| crystal | case | functional | remark | activation barrier relative to the adsorbed reactants [eV] | ETS (relative to separated reactants) [eV] | Ea (reverse) [eV] | overall reaction barrier, taken as the greatest climb from any state to one after it [eV] |
|---|---|---|---|---|---|---|---|
| α-cristobalite SiO2(101) with a surface chlorine density of 4.9 nm⁻² | etch step (*O)3SiCl + H2O(g) → (*O)2SiCl(OH) + *OH (H2O breaking the Si-O back bond), 1.63 nm² cell | HSE06-D3(BJ)//r2SCAN+rVV10 | r2SCAN+rVV10 missed its lab check on barriers | 1.37 | 1.18 | 1.19 | 1.37 |